Computed values

Li7TaO6 (R3), interstitial O by r2SCAN with HSE06 band edges -> transition level above valence band (-1/-2) 3.35 eV, transition level below conduction band (-1/-2) 2.75 eV
Bi12TiO20 (I23), Mn on Ti's site by r2SCAN with HSE06 band edges -> transition level above valence band (+3/+2) 0.47 eV, transition level below conduction band (+3/+2) 3.06 eV, transition level above valence band (+2/+1) 0.81 eV, transition level below conduction band (+2/+1) 2.72 eV, transition level above valence band (+1/-2) 2.28 eV, transition level below conduction band (+1/-2) 1.25 eV
kyanite (Al<sub>2</sub>SiO<sub>5</sub>) (P-1, no. 2), small hole polaron by r2SCAN meta-GGA -> trapping energy 0.80 eV, level above valence band 2.26 eV, distortion energy 1.46 eV, hopping barrier 0.43 eV
alpha-NdB<sub>3</sub>O<sub>6</sub>, Zr dopant on a Nd site by r2SCAN with HSE06 band edges -> emission width at 300 K (hole capture at charge 0) 0.74 eV
tetragonal PbAtF (P4/nmm, no. 129) by r2SCAN+rVV10 -> formation energy -1.58 eV per atom
hafnon (HfSiO<sub>4</sub>), complex of a N dopant on an O site and a N dopant on an O site by HSE06 hybrid DFT -> binding energy (positive if they attract) (Fermi level at mid-gap) -0.37 eV, binding energy (positive if they attract) (Fermi level at the conduction band's bottom) -0.37 eV, binding energy (positive if they attract) (between neutral defects) 1.32 eV
bixbyite In<sub>2</sub>O<sub>3</sub> (Ia-3, no. 206), complex of a N dopant on an O site and a Mg dopant on an In site by HSE06 hybrid DFT -> net spin moment (charge +2) 2 μB, net spin moment (charge +1) 1 μB, net spin moment (charge -1) 1 μB
orthorhombic Na<sub>2</sub>TmWO<sub>4</sub>(PO<sub>4</sub>) (Ibca, no. 73), (011) slab, Na termination above Tm by r2SCAN meta-GGA (remark: 4f levels left out) -> filled surface states above valence top 0.32 eV, tensile surface stress averaged over directions 0.3 N/m
monoclinic NbSeCl<sub>3</sub> (P2/c, no. 13), O dopant on a Cl site, site 4g at 0.25 0.05 0.8 by r2SCAN+rVV10 with HSE06 band edges -> unpaired electrons (charge +1) 0.00, unpaired electrons (charge 0) 1, unpaired electrons (charge -1) 0.00
monoclinic HfO<sub>2</sub> (P2<sub>1</sub>/c, no. 14), N in an interstitial position by r2SCAN with HSE06 band edges (remark: further charges may be stable) -> transition level above valence band (+3/+2) 0.79 eV, transition level below conduction band (+3/+2) 4.90 eV, transition level above valence band (+2/+1) 1.79 eV, transition level below conduction band (+2/+1) 3.89 eV, transition level above valence band (+1/0) 2.36 eV, transition level below conduction band (+1/0) 3.32 eV
SrNi2(AsO4)2 (R-3), (01-15) surface, ending in O over 2 O, from the bulk band edges by HSE06 hybrid DFT -> ionization energy 8.60 eV
monoclinic MgTi<sub>2</sub>O<sub>2</sub>(PO<sub>4</sub>)<sub>2</sub> (P2<sub>1</sub>/c, no. 14), Er dopant on a Mg site by HSE06 hybrid DFT (remark: further charges may be stable; 4f levels left out) -> transition level above valence band (+1/0) 4.08 eV, transition level below conduction band (+1/0) 0.98 eV
cubic La<sub>21</sub>Mn<sub>8</sub>C<sub>12</sub>Sb<sub>7</sub> (Fm-3m, no. 225), (110) slab, 2 Sb termination above 2 La and 4 La by r2SCAN meta-GGA -> work function 2.86 eV
ZnSe, Zn interstitial by HSE06 hybrid DFT (remark: further charges may be stable) -> transition level above valence band (+2/0) 2.11 eV, transition level below conduction band (+2/0) 0.31 eV
Sc<sub>1.25</sub>In<sub>0.75</sub>O<sub>3</sub> (Ia-3, no. 206), random solid solution by r2SCAN meta-GGA -> mixing energy 24.4 meV/atom, interaction parameter 0.260 eV per shared site, density 5.11 g/cm³, volume above Vegard's law 0.3 %
monoclinic SrRhSi<sub>2</sub> (P2<sub>1</sub>/m, no. 11), (001) slab, Si termination above Sr by r2SCAN meta-GGA -> work function 3.16 eV
La3TiSb5 (P63/mcm), (0001) surface, ending in half a plane of TiSb2 over La3Sb3 by r2SCAN+rVV10 -> work function 3.74 eV
orthorhombic CaPdPt<sub>2</sub>O<sub>6</sub> (Cmmm, no. 65), (131) slab, O termination above PdPt by r2SCAN meta-GGA -> work function 4.83 eV
GeTe0.867Se0.133 (R3m), random alloy by r2SCAN+rVV10 -> mixing energy 5.3 meV/atom, interaction parameter 0.092 eV per shared site, density 6.03 g/cm³, volume above Vegard's law 0.4 %
CaFe<sub>2</sub>Cu<sub>2</sub>Al<sub>8</sub> (I4/mmm, no. 139), random solid solution by r2SCAN meta-GGA -> mean nearest neighbour distances (Fe–Fe) 2.48 Å, mean nearest neighbour distances (Fe–Cu) 2.57 Å, mean nearest neighbour distances (Fe–Al) 2.58 Å, mean nearest neighbour distances (Cu–Cu) 2.54 Å, mean nearest neighbour distances (Cu–Al) 2.62 Å
tetragonal In<sub>2</sub>GeSe (I-42d, no. 122), antisite Ge on the In sublattice by HSE06 hybrid DFT -> transition level above valence band (+1/0) 0.49 eV, transition level below conduction band (+1/0) 0.00 eV
Sr2GaTaO6 (I4/m), F on O's site, site 8h at 0.22 0.28 0 by r2SCAN with HSE06 band edges (remark: further charges may be stable) -> unpaired electrons (charge +1) 0.00, unpaired electrons (charge 0) 1
tilasite (CaMg(AsO<sub>4</sub>)F), Mn dopant on a Mg site by r2SCAN with HSE06 band edges -> zero phonon line (electron capture at charge +1) 3.21 eV, relaxation energy (electron capture at charge +1) 1.59 eV, mean phonon energy (electron capture at charge +1) 70 meV, lower bound on the Huang Rhys factor (electron capture at charge +1) 22.7, classical barrier to nonradiative capture (electron capture at charge +1) 0.42 eV, emission peak if radiative (electron capture at charge +1) 1.63 eV
hexagonal LiTaO<sub>2</sub> (P6<sub>3</sub>/mmc, no. 194), small electron polaron by r2SCAN meta-GGA (remark: no self-trapped carrier was found) -> trapping energy 0.00 eV
YAlC (Cmcm), (010) surface, ending in Al over YC by r2SCAN+rVV10 -> outer atoms move out from slab middle (Al) -0.03 Å
orthorhombic ZnScInS<sub>4</sub> (Imma, no. 74), (110) slab, half a layer of Zn termination above ScInS<sub>4</sub>, from the bulk band edges by HSE06 hybrid DFT -> electron affinity 4.38 eV
alpha-Al<sub>2</sub>O<sub>3</sub> (R-3c, no. 167), complex of a Zr dopant on an Al site and a Zn dopant on an Al site by HSE06 hybrid DFT -> binding energy (positive if they attract) (Fermi level at the valence band's top) -0.17 eV, binding energy (positive if they attract) (Fermi level at mid-gap) 0.72 eV, binding energy (positive if they attract) (between neutral defects) 5.84 eV
monoclinic LaCoC<sub>2</sub> (Cc, no. 9), neutral La vacancy, La-rich by r2SCAN meta-GGA -> unrelaxed formation energy 5.05 eV
tetragonal Ti<sub>2</sub>Pt<sub>2</sub>AlSb (I-42d, no. 122), (101) slab, half a layer of Pt termination above TiSb, from the bulk band edges by HSE06 hybrid DFT -> electron affinity 3.27 eV
Ta4Nb3 (R-3m), (10-11) surface, ending in half a plane of Nb over Nb and Ta by r2SCAN meta-GGA -> tensile surface stress averaged over directions 1.4 N/m
AlN, Cr interstitial migration, net charge 0 by RPA+ on HSE06's orbitals (remark: At the highest saddle the closed shell isn't the lowest electronic state; If the spin changes on the way, to 4 unpaired electrons, the barrier in r2SCAN could be as low as 1.31 eV; If the spin changes on the way, to 4 unpaired electrons, the barrier in HSE06 could be as low as 1.23 eV; If the spin changes on the way, to 2 unpaired electrons, the barrier in r2SCAN in the smaller cell could be as low as 1.58 eV; this method missed its lab check) -> migration barrier (within the (0 0 1) plane) 2.83 eV
monoclinic Li<sub>3</sub>BN<sub>2</sub>, B vacancy, in the growth that favours it most by r2SCAN with HSE06 band edges -> formation energy with Fermi level in mid gap 1.92 eV